DFT results

With PET-OMat-S (machine-learned potential), we obtain for CrAu5 (space group Cmmm) (-1.2% uniaxial strain along [010]) an energy relative to the unstrained cell of 0.356 meV/atom and a uniaxial stress, positive in tension of -0.541 GPa.

With MACE-MPA-0 (machine-learned potential), we obtain for CoPt3 (space group Pm-3m) (+1.5% uniaxial strain along [110]) an energy relative to the unstrained cell of 2.486 meV/atom and a uniaxial stress, positive in tension of 3.459 GPa.

Calculations on Au2CuAgIn4Te8 (space group Amm2) (+3% biaxial strain in the (001) plane) with PET-OMat-S+D3(BJ) (machine-learned potential) yield an energy relative to the unstrained cell of 6.454 meV/atom and a mean in-plane stress, positive in tension of 1.069 GPa.

With PET-OMat-S (machine-learned potential), we obtain for Mo3PtB4 (space group Pmmm) (+1.5% uniaxial strain along [100], other dimensions held) an energy relative to the unstrained cell of 3.050 meV/atom and a uniaxial stress, positive in tension of 6.150 GPa.

With GGA-PBEsol, we obtain for PbGeTe6 (space group P4/mmm) (+2.4% biaxial strain in the (110) plane) (remark: doubtful) an energy relative to the unstrained cell of 6.101 meV/atom.

Calculations on Hg2MgSTe2 (space group I-4m2) (-0.5% biaxial strain in the (110) plane) with PET-OMat-S (machine-learned potential) yield an energy relative to the unstrained cell of 0.170 meV/atom and a mean in-plane stress, positive in tension of -0.168 GPa.

With SevenNet-l3i5 (machine-learned potential), we obtain for Fe3Co3Pt2 (space group Fmmm) (-2.25% biaxial strain in the (010) plane, other dimensions held) an energy relative to the unstrained cell of 24.15 meV/atom and a mean in-plane stress, positive in tension of -14.66 GPa.

Calculations on lead(II) zirconate (space group P21/m) (-2.4% uniaxial strain along [010]) with r²SCAN yield an energy relative to the unstrained cell of 4.078 meV/atom and a uniaxial stress, positive in tension of -3.783 GPa.

With CHGNet 0.3.0 (machine-learned potential), we obtain for Cd3SnTe4 (space group Pm-3m) (+0.75% shear strain between [110] and [001]) an energy relative to the unstrained cell of 0.039 meV/atom and a shear stress of 0.054 GPa.

With SevenNet-l3i5 (machine-learned potential), we obtain for Na2Ga2SeTe3 (space group Fmm2) (+2.4% biaxial strain in the (010) plane, other dimensions held) an energy relative to the unstrained cell of 5.459 meV/atom and a mean in-plane stress, positive in tension of 1.215 GPa.

With PET-OMat-S (machine-learned potential), we obtain for ScTiPd6 (space group P4/mmm) (-2% biaxial strain in the (001) plane) an energy relative to the unstrained cell of 8.920 meV/atom and a mean in-plane stress, positive in tension of -4.844 GPa.

Calculations on In5PAs4 (space group Imm2) (+2.25% biaxial strain in the (100) plane) with PET-OMat-S (machine-learned potential) yield an energy relative to the unstrained cell of 9.246 meV/atom and a mean in-plane stress, positive in tension of 2.194 GPa.

Calculations on Zr3IrCoNiAl3 (space group P-6) (+1.2% biaxial strain in the (0001) plane) with SevenNet-0 (machine-learned potential) yield an energy relative to the unstrained cell of 0.520 meV/atom and a mean in-plane stress, positive in tension of 0.401 GPa.

With MACE-MPA-0+D3(BJ) (machine-learned potential), we obtain for trilead tetraoxide (space group Pbam) (-0.5% biaxial strain in the (001) plane) an energy relative to the unstrained cell of 0.235 meV/atom and a mean in-plane stress, positive in tension of -0.447 GPa.

With HISS, we obtain for Hf5Cd4Al (space group P4/mmm) (+1.5% biaxial strain in the (001) plane) (remark: doubtful) an energy relative to the unstrained cell of 1.855 meV/atom.

Calculations on Mg2Hf2Pt4SbAs3 (space group C2) (-2.4% biaxial strain in the (001) plane, other dimensions held) with r²SCAN yield an energy relative to the unstrained cell of 21.84 meV/atom and a mean in-plane stress, positive in tension of -7.882 GPa.

Calculations on ReMoVSe5Te (space group Cm) (+5.4% shear strain between [010] and [100]) with r²SCAN+D3(BJ) yield an energy relative to the unstrained cell of 5.314 meV/atom and a shear stress of 1.485 GPa.

Calculations on ordered Ga0.2Al0.8As (space group I-4m2) (+2% uniaxial strain along [110], other dimensions held) with PET-OMAD-S (machine-learned potential) yield an energy relative to the unstrained cell of 2.836 meV/atom and a uniaxial stress, positive in tension of 1.965 GPa.

With MACE-MPA-0 (machine-learned potential), we obtain for Ba2LuWO6 (space group P4/mmm) (-2% uniaxial strain along [100]) an energy relative to the unstrained cell of 4.114 meV/atom and a uniaxial stress, positive in tension of -4.493 GPa.

Calculations on Fe3Ir3Co8 (space group Cmmm) (+3% uniaxial strain along [010]) with MACE-MPA-0 (machine-learned potential) yield an energy relative to the unstrained cell of 5.525 meV/atom and a uniaxial stress, positive in tension of 5.069 GPa.

Calculations on CsPdO6Br (space group P312) (+2.25% biaxial strain in the (11-20) plane, other dimensions held) with PET-OMat-S (machine-learned potential) yield an energy relative to the unstrained cell of 5.998 meV/atom and a mean in-plane stress, positive in tension of 2.369 GPa.

Calculations on ordered Hf0.2Ti0.8N (space group Immm) (+0.5% uniaxial strain along [010]) with GFN1-xTB (tight binding) yield an energy relative to the unstrained cell of 0.365 meV/atom and a uniaxial stress, positive in tension of 1.505 GPa.

With MACE-MPA-0 (machine-learned potential), we obtain for Rb2LiCrI6 (space group P-3m1) (-1.5% biaxial strain in the (0001) plane) an energy relative to the unstrained cell of 1.351 meV/atom and a mean in-plane stress, positive in tension of -0.374 GPa.

Calculations on AgGaP2Se6 (space group P-31c) (+1% biaxial strain in the (0001) plane, other dimensions held) with rev-vdW-DF2 yield an energy relative to the unstrained cell of 1.605 meV/atom and a mean in-plane stress, positive in tension of 1.155 GPa.